{"formula": "MgLaNi2P2", "sg": "P-3m1", "xc": "PBEsol", "elastic tensor component C33 [GPa]": 138.7, "elastic tensor component C44 [GPa]": 70.40, "Poisson's ratio from the Hill-averaged bulk and shear moduli": 0.284, "speed of sound (longitudinal, polycrystalline) [km/s]": 5.840, "vt (polycrystal) [km/s]": 3.205, "Debye temperature (elastic) [K]": 425.9}